compound; system; theory; nearest-neighbour Cu–Rh spacing (minimum) [angstrom]; Cu solute Bader net charge [e]; additional expansion perpendicular to the boundary plane vs. the clean boundary [angstrom]
Cu at the Σ5 (001) twist grain boundary in fcc Rh; substituting for Rh, 2.77 solute atoms per nm²; r²SCAN; 2.46; 0.21; -0.04